Computed values

DFT-r2SCAN run on platinum telluride Pt5Te [C2/m, #12] finished: calculated energy band gap = 0.0 eV
DFT-HSE06 run on PdAu2Zn6 [C2/m] finished: calculated energy band gap = 0.0 eV
DFT-HSE06 run on Ga2BAs3 (100) [I-4m2, #119], 3.8 Å film finished: calculated energy band gap = 1.8 eV
DFT-HSE06 run on zinc vanadium oxide ZnVO3 [P-1, #2], (001) surface, 15.0 Å film finished: calculated energy band gap = 3.0 eV